Computed values

Q: What does HSE06-D3(BJ)//r2SCAN+rVV10 give for the reaction H* + H* → H2(g) (recombinative desorption) at the two atoms of one dimer (Si-H and Si-H) on otherwise clean Si0.5Ge0.5(001)-(2×1) strained to the Si lattice constant (−2.0%) (A = 2.36 nm² per surface cell) (remark: r2SCAN+rVV10 missed its lab check on barriers; one random arrangement of the alloy)?
A: The ΔE‡ is 2.42 eV and the barrier for the back reaction of the adsorbed products is 0.57 eV.

Task: estimate the r2SCAN molecular dynamics result for one impact of a neutral 5 eV Ar atom on (0001) surface of graphite (incident axis tilted 45° from the surface normal, two top-layer C atoms 1.90 and 0.92 Å off axis, slab T = 0 K, depth from the top host atom (+ below, − above)) (remark: the total energy wasn't well conserved; one trajectory, not a mean).
Answer: E_kin of the projectile at 1.3 fs 5.03 eV, E_kin of the projectile at 15.6 fs 4.91 eV, E_kin of the projectile at 28.6 fs 4.36 eV, E_kin of the projectile at 44.2 fs 2.97 eV, E_kin of the projectile at 46.8 fs 2.76 eV and E_kin of the projectile at 62.4 fs 2.28 eV

Task: estimate the rev-vdW-DF2 on r2SCAN+rVV10 geometries result for an isolated S atom on a suspended pristine bilayer of hexagonal SiO2 (remark: r2SCAN+rVV10 missed the one such barrier measured; the atom probably desorbs more easily than it passes; partly strain, at r2SCAN+rVV10's lattice constant).
Answer: activation energy for crossing the sheet from the site where it lands 0.55 eV and barrier to pass through the sheet from its deepest site 0.67 eV

Q: What does r2SCAN give for a Ga atom (bonded to 4 O; 2.94 Å from the defect) at an O vacancy (charge 0; the missing O was bonded to 1 In, 2 Ga and 1 Zn; nearest metals Ga at 1.6 Å, In at 2.1 Å, Ga at 2.2 Å, Zn at 2.5 Å and Ga at 2.9 Å) in low-density a-InGaZnO4 model with ρ = 4.75 g·cm⁻³ (remark: such values missed their lab check; a learned potential made the glass)?
A: The ⁷¹Ga QCC (C_Q) is -15.2 MHz and the asymmetry parameter of the nuclear quadrupole interaction is 0.53.

Q: What does r2SCAN-D4//PBE0-D3(BJ) give for the gas-phase reaction Zr(nPr)4 → ZrH(nPr)3 + propene (remark: not checked against measurements)?
A: The ΔH(298 K) of reaction is 114.4 kJ/mol.

Task: estimate the DD-r2SCAN result for a vacancy of La next to a vacancy of O in hexagonal La2O3 (P-3m1) (in its lowest form at each charge) (remark: the supercell may bias an open shell's anisotropy; not checked against measurements).
Answer: lowest principal value of the elastic dipole tensor for q = -2, EF = E_VBM (positive = expansive) 4.4 eV, middle of the three eigenvalues of the elastic dipole P, charge state q = -2, Fermi level pinned at the VBM, P > 0 for expansion 6.6 eV and most positive principal value of the elastic dipole tensor for charge state -2, Fermi level pinned at the VBM (positive for an expansive defect) 8.0 eV

Task: estimate the DD-r2SCAN result for F_C in 4H-SiC (cubic-like C lattice site (k), N↑ − N↓ = 1 at charge 0 and 0 at charge -1 (moments in μB), local-minimum but not lowest-energy structure at charge -1) (remark: such values missed their lab check).
Answer: emission bandwidth at 0 K for hole capture by a center of charge -1 0.48 eV

Task: estimate the r2SCAN result for an O atom (bonded to 3 In and 1 Zn; to 4 In without the defect; 3.46 Å from the defect) at an O vacancy (charge 0; the missing O was bonded to 4 In; nearest metals In at 1.8 Å, In at 2.0 Å, In at 2.8 Å, In at 2.8 Å and In at 3.7 Å) in amorphous In-Zn mixed oxide with a molar In-to-Zn ratio of 5:1 (remark: such values missed their lab check; a learned potential made the glass; the structure isn't a minimum in HSE06; it may ionize in a larger cell; includes a lasting rearrangement of the glass).
Answer: ¹⁷O C_Q 3.25 MHz and asymmetry parameter of the nuclear quadrupole interaction 0.88

Task: estimate the r2SCAN+rVV10//rev-vdW-DF2 result for atomic Al adsorbed on Ir(111) (remark: the same calculation in rev-vdW-DF2 missed its lab check).
Answer: ΔEf (reference: Al(s)) -1.29 eV

Task: estimate the harmonic transition-state theory on optB88-vdW//rev-vdW-DF2 result for *Ti(NH)I3 → *Ti(NH)I2 + *I on the N/Ti-terminated TiN(100) facet (remark: the same calculation in rev-vdW-DF2 missed its lab check on barriers).
Answer: log₁₀ of the forward rate constant kf (s⁻¹) at 200 °C 8.1, log₁₀ of the forward rate constant kf (s⁻¹) at 300 °C 8.9, log₁₀ of the forward rate constant kf (s⁻¹) at 400 °C 9.4 and log10(k_rev/s⁻¹) at 300 °C, per site at unit coverages 11.0

Q: What does transition-state theory on r2SCAN+rVV10 (no better than guessing on published processes) give for the initial uptake of bis(ethylcyclopentadienyl)ruthenium after the inhibitor aniline (100 Pa; a full layer wherever it stays) on bare Co(0001) versus methylated amorphous SiO2 (a model of SiOCH), with 2.8 Si-CH3 and 1.4 OH per nm² (p_precursor = 10 Pa) (remark: this method missed its lab check on sticking probabilities; first steps on ideal surfaces, not a film's selectivity; one patch of a glass that a learned potential made; the slab may have a lower form; this approach missed its lab check on selectivity; uptake on Co(0001) may be too high; uptake on SiOCH is rough)?
A: The orders of magnitude by which uptake on Co(0001) is faster than on SiOCH at 250 °C is 9.5 and the orders of magnitude by which uptake on Co(0001) is faster than on SiOCH at 350 °C is 7.2.

Task: estimate the ωB97X-D3(BJ) result for the homogeneous gas reaction in which In(CH3)3 and Al(CH3)2Cl swap ligands to yield In(CH3)2Cl and Al(CH3)3.
Answer: change in entropy from reactants to products at 298 K and 1 bar -12.5 J/(mol K) and zero-point energy difference (products minus reactants) 0.4 kJ/mol

Task: estimate the LC-ωPBE-D3(BJ)/SMD//B3LYP-D4 result for the Si-O bond-breaking step in wet etching of low-k SiCOH (modeled by the Si(CH3)3-OSiH3 cluster) by HCl in water (3 additional explicit water molecules, 1 M preassociated etchant, direct pathway without adduct formation) (remark: this method missed its lab check; the change with temperature is unreliable).
Answer: log10 of the pseudo-first-order Eyring rate constant per bond in s⁻¹ at 80 °C and 1 mol/L preassociated etchant -2.0

Q: What does r2SCAN-D4//ωB97X-D3(BJ) give for the gas-phase dissociative electron attachment e⁻ + Al(MeCp)Me2 → AlMe2 + MeCp⁻ (remark: not checked against measurements)?
A: The 0 K thermochemical limit for the reaction is 1.65 eV.

Task: estimate the r2SCAN+rVV10 result for the band of the Ge-Si stretch of SiH bonded to two Cl and Ge (one mode per cell) at the reacting site after the step SiH2Cl2(g) → SiHCl2* + H* (at two bonded surface atoms (bare Ge and bare Ge)) on otherwise H-covered Ge(110) (1.4 nm² cell) (remark: the product may have lower forms).
Answer: ν̃_harm 331 cm⁻¹ and harmonic wavenumber with deuterium substituted for hydrogen 319 cm⁻¹

Q: What does r2SCAN-D4//ωB97X-D3(BJ) give for the gas-phase dissociation MoMeCl4 → MoMeCl3 + Cl (remark: not checked against measurements)?
A: The 0 K bond dissociation energy is 2.31 eV.

Q: What does PBEsol give for the band of the Si-O stretch of OH bonded to Si (2 modes per cell) at the reacting site before the step O-H* + HfCl4 → O-HfCl3* + HCl on Si(100)-(2×1), with one OH and one H on each dimer, and every OH on the same side of the row (1.2 nm² cell) (remark: not checked against measurements)?
A: The absolute IR intensity A per cell (E-field perpendicular to the surface) is 120 km/mol.

Q: What does DD-RSH-CAM give for Pt on W's site in 2H-WSe2 (P63/mmc) (remark: spin-orbit coupling matters here, and is left out; less sure for a partly filled d or f shell)?
A: The charge-state transition level (0/-1) referenced to the VBM is 0.75 eV and the charge-state transition level (0/-1) under the CBM is 0.76 eV.

Task: estimate the PBE0-D3(BJ)//ωB97X-D3(BJ) result for dissociative electron capture by gaseous Si(SiH3)F3 to give Si(SiH3)F2 + F⁻ (remark: not checked against measurements).
Answer: 0 K thermochemical limit for the reaction 3.35 eV

Task: estimate the r2SCAN result for an H atom (neighbours Zn at 1.70 Å (which has 3 O), In at 2.04 Å (4 O); nearest O at 2.66 and 2.71 Å) at an O vacancy holding one H (charge 0; as H on metal; the missing O was bonded to 1 In, 1 Ga and 1 Zn; nearest metals Ga at 1.7 Å, In at 1.8 Å, Zn at 2.1 Å, Ga at 3.5 Å and Zn at 3.6 Å) in In-Ga-Zn oxide (amorphous, 1:4:1 metal atomic ratio) (remark: not checked against measurements; a learned potential made the glass; it may ionize in a larger cell; this form is never the stable one in HSE06).
Answer: one-third of the trace of the ¹H hyperfine tensor 299 MHz, principal ¹H hyperfine coupling constant of least magnitude 295 MHz, intermediate-magnitude principal value of the ¹H hyperfine tensor 296 MHz and ¹H A-tensor principal value (largest by absolute value) 307 MHz

Q: What does r2SCAN on HSE06 geometries give for Pt_Si in alpha-quartz SiO2 (P3221) (charge 0, spin 1, about C2 symmetry, nucleus: O with 1 Si at 1.62 Å and 1 Pt at 1.87 Å, 1.87 Å from the atom with the most spin, mean of 2 alike) (remark: in a test radical the isotropic part was over 25% off the all-electron value)?
A: The ¹⁷O A_iso is -17.9 MHz and the uniaxial hyperfine constant b of the oxygen-17 nucleus (A∥ = a + 2b) is -18.1 MHz.

Task: estimate the harmonic transition-state theory on RPBE//rev-vdW-DF2 result for the step in which adsorbed CH3NC(CH2)O and adsorbed O react to give adsorbed CH3NC(CH)O and adsorbed OH on Ru(10-11).
Answer: log10 k_fwd (s⁻¹ per site, unit coverages) at 200 °C 0.7, log10 k_fwd (s⁻¹ per site, unit coverages) at 300 °C 2.9, log10 k_fwd (s⁻¹ per site, unit coverages) at 400 °C 4.5 and log10(k_rev/s⁻¹) at 300 °C, per site at unit coverages 5.3

Q: What does r2SCAN+rVV10//rev-vdW-DF2 give for Zn(C2H5)(hfac) on Rh(111) (hfac: hexafluoroacetylacetonate) (remark: the same calculation in rev-vdW-DF2 missed its lab check; the slab's lower magnetic state isn't used)?
A: The adsorption energy E_ads (negative = bound) is -3.38 eV and the formation energy referenced to solid Zn and gas-phase CH4, H2O, HF and H2 is 8.89 eV.

Task: estimate the RPBE//rev-vdW-DF2 result for the H-transfer step from adsorbed CH3C(O)CC(CH)O to the Mo(110) surface, CH3C(O)CC(CH)O* → CH2C(O)CC(CH)O* + H* (remark: not checked against measurements).
Answer: ΔEr (each adsorbed species calculated separately) 0.18 eV

Q: What does r2SCAN+rVV10 give for a tetragonal KNbO3(001) thin film (space group P4mm) with vanadium (001) top and bottom electrodes shorted together (17 cation planes thick, ending in NbO2, bcc V strained to fit the film, abrupt single-domain model, planes counted from the interface that the polarization points away from) (remark: not checked against measurements; the electrode is strained by up to 5.8%)?
A: The out-of-plane polar offset Δz(cation–anion) at cation plane 7 is 0.12 angstrom, the out-of-plane polar offset Δz(cation–anion) at cation plane 8 is 0.07 angstrom, the out-of-plane polar offset Δz(cation–anion) at cation plane 9 is 0.12 angstrom, the out-of-plane polar offset Δz(cation–anion) at cation plane 10 is 0.07 angstrom, the out-of-plane polar offset Δz(cation–anion) at cation plane 11 is 0.12 angstrom and the out-of-plane polar offset Δz(cation–anion) at cation plane 12 is 0.07 angstrom.

Q: What does B2GP-PLYP-D3(BJ)//ωB97X-D3(BJ) give for the gas-phase dissociative electron attachment e⁻ + Ge(OH)(Me-amd) → Ge(OH)⁻ + Me-amd (Me-amd: N,N'-dimethylacetamidinato) (remark: not checked against measurements)?
A: The 0 K thermochemical limit for the reaction is 3.29 eV.

Task: estimate the rev-vdW-DF2//r2SCAN+rVV10 result for the reaction N-H* + HfI4 → N-HfI3* + HI on amorphous Si3N4, surface groups: 4.3 NH2/nm² + 4.3 NH/nm² (A = 1.16 nm² per cell) (remark: r2SCAN+rVV10 missed its lab check on barriers; includes a surface proton's move; its edge-sharing tetrahedra may be unusually reactive; one patch of a glass that a learned potential made; the slab has a lower form).
Answer: ΔE‡ (from the adsorbed state) 0.94 eV

Task: estimate the RPBE ΔSCF on r2SCAN+rVV10 geometries result for a Ru atom (in C8H10O2Ru; bonded to 6 C, and to 2 W of the surface) of reacted tricarbonyl(2,3-dimethylbutadiene)ruthenium (split into C8H10O2Ru (on W) and CO (on W)) on bare W(110) (coverage 0.88 per nm²) (remark: not checked against measurements; other products may be lower; less sure for a transition metal in a compound).
Answer: core-level Ru 3d5/2 binding-energy shift (relative to Ru bonded to 7 C in gaseous Ru(dmbd)(CO)3, after adding the adsorbate-free surface's work function) -2.17 eV

Q: What does r2SCAN give for an O atom (bonded to 2 In and 2 Zn; 3.70 Å from the defect) at an O vacancy holding one H (charge +1; as H on metal; the missing O was bonded to 2 In, 1 Ga and 1 Zn; nearest metals In at 2.0 Å, In at 2.2 Å, Zn at 2.5 Å, Ga at 2.8 Å and Zn at 3.6 Å) in In-Ga-Zn oxide (amorphous, 5:1:3 metal atomic ratio) (remark: not checked against measurements; a learned potential made the glass; the structure isn't a minimum in HSE06; without the cell's charged background, about 0.2 eV higher per unit of positive charge; with the core hole its sign may differ)?
A: The O 1s XPS binding energy shift (initial-state approximation) referenced to the mean of all O sites in the defect-free film is 0.40 eV and the O 1s binding energy shift without final-state effects, relative to the same atom in the absence of the defect is 0.08 eV.

Task: estimate the r2SCAN + Boltzmann transport with a constant relaxation time result for B1 LaS (r2SCAN-relaxed structure) (remark: this method missed its lab check on Hall coefficients for a constant mean free path; without dispersion, so weakly bound layers or chains may lie too far apart).
Answer: ordinary low-field Hall coefficient RH at 295 K (negative for electrons) -2.83 ×10⁻¹⁰ m³/C

Q: What does ωB97M(2)//PBE0-D3(BJ) give for the gas-phase reaction Ga(iPr)3 + NH3 → Ga(iPr)2(NH2) + C3H8 (remark: not checked against measurements; the barrier from the reactants' complex may be much higher)?
A: The enthalpy of activation, ΔH‡, at T = 298 K for a single step, with separated reactants as the zero of enthalpy is 61.8 kJ/mol.

Q: What does PBE0-D3(BJ)/SMD//B3LYP-D4 with no outer waters and a literature proton hydration energy give for the ionization equilibrium [WO2F3(H2O)]⁻ ⇌ H⁺ + [WO2F3(OH)]²⁻ in water (remark: the same calculation in ωB97M-V/SMD missed its lab check; the method's mean absolute error on like measurements is 4.1 log units)?
A: The pK_a at 25 °C is 9.0.